First-principles data

Within BEEF-vdW, Ag substituting for Pt in Hf5Co2Pt (space group Fmmm) (1 in 4) (remark: doubtful: it includes the strain energy of another functional's geometry) is found to have a substitution energy of 2.29 eV.
Within DFT (PBEsol), a Re substitutional on Si in Co3Si (space group #194) (1/6 substitution) is found to have a substitution energy of 1.30 eV.
Within DFT (PBEsol), a Nb substitutional on Sc in ScRhAu2 (space group #123) (1/8 substitution) is found to have a substitution energy of 2.75 eV.
A W substitutional on Nb in NbNi5 (space group #216) (1/4 substitution) was studied in DFT (PBEsol), where its substitution energy equals 1.12 eV.
Within r2SCAN meta-GGA, Sr substituting for Y in Y2HfP3 (space group P-3m1) (1 in 8) is found to have a substitution energy of 1.41 eV.
Within DFT (PBEsol), a Li substitutional on Si in zinc-blende carborundum (1/27 substitution) (remark: doubtful) is found to have a substitution energy of 5.51 eV.
Within MACE-MPA-0 (machine-learned potential), a Cd substitutional on Sn in hexagonal Ti3Sn (1/6 substitution) is found to have a substitution energy of 1.38 eV.
Sb substituting for Si in gamma-Y2Si2O7 (space group P21/c) (1 in 8) was studied in r2SCAN meta-GGA, where its substitution energy equals 6.81 eV.